First-principles data

N_O near the a-Al$_2$O$_3$/a-InGaZn$_4$O$_7$ interface, 4-coordinated site (all Al) in amorphous Al$_2$O$_3$, 2.3 Å away from interface 1 | HISS (remark: one site in one model; a metastable level in HSE06; includes a wider rearrangement of the stack; not converged with the cell's size; its depth differs with its charge; the same calculation in HSE06 missed its lab check) | +3/+2 trap level above the valence band edge of amorphous InGaZn$_4$O$_7$ 2.78 eV | +2/+1 trap level above the valence band edge of amorphous InGaZn$_4$O$_7$ 2.15 eV